| Crystal | Symmetry | System | Theory | Remark | Result | experimental value |
|---|---|---|---|---|---|---|
| tetragonal zirconium(IV) oxide | - | - | r²SCAN | doubtful | hole effective mass (harmonic mean over directions) 1.473 m_e | - |
| Ni3Sn | P63/mmc | (0001) surface, 8.5 Å film | GGA-PBE | - | work function Φ 4.73 eV | - |
| Ti2ZrCN2 | I4/mmm | (110) slab, 4.4 Å film | GGA-PBEsol | - | surface energy σ 1.51 J/m² | - |
| cristobalite-type BPO4 | I-4 | Si substituting for P, 1 in 5 | optB88-vdW | doubtful: it includes the strain energy of another functional's geometry | energy of substitution 0.91 eV | - |
| zirconium monosulfide (ZrS) | P6_3/mmc | - | WC | - | DOS within ~0.2 eV of E_F 0.414 states/eV per atom; average band velocity magnitude at E_F 3.720 10⁵ m/s | - |
| Zr2CoNiIn | Cmmm | - | GGA-PBEsol | - | atomic volume 16.6 Å³ per atom | - |
| 4H-metallic silver | P6_3/mmc | (0001) slab, 4.7 Å film | GGA-PBEsol | - | work function Φ 4.70 eV | Ag (Fm-3m): work function 4.5 eV (approximate value) |
| silicon(IV) oxide (SiO2) | I4_1/amd | (100) slab, 7.0 Å film | HSE06@PBE | - | E_vac − E_VBM 8.56 eV | SiO2 (amorphous): ionisation energy 9.4 eV |
| TiNbCN | P-6m2 | neutral vacancy on the N sublattice (V_N) (next to 1 Nb and 4 Ti), 36-atom cell, from the pure elements | r²SCAN+rVV10 | - | defect formation energy 3.64 eV | - |
| GeBi2S2Te2 | R3m | - | LDA | - | K_0 46 GPa | - |
| WMo2S6 | Cm | atomically thin sheet, 2 layers | HSE06@PBE | - | calculated lowest direct bandgap 2.194 eV | - |
| ordered W0.5Mo0.5O3 | Pm | atomically thin sheet, 2 layers | vdW-DF | doubtful | E_vac − E_VBM 7.64 eV | - |